DFT results

| compound | system | functional | remark | qB(reacting H, TS) from Bader charge analysis [e] | qB(reacting Hf, TS) from Bader charge analysis [e] | qB(reacting N, TS) from Bader charge analysis [e] |
|---|---|---|---|---|---|---|
| amorphous TiO2 with 4.1 OH/nm² | reaction O-H* + Hf(NMe2)4 → O-Hf(NMe2)3* + HNMe2 (Hf(NMe2)4 = tetrakis(dimethylamido)hafnium) at a full inhibitor layer of bis(dimethylamino)dimethylsilane (bound by SiMe2(NMe2)2 + H* → SiC4H12N* + C2H7N; 2.0 per nm²), less one molecule per cell,, 1.46 nm² supercell | r²SCAN+rVV10 | an unconfirmed saddle; one patch of a glass that a learned potential made | 0.61 | 2.46 | -1.25 |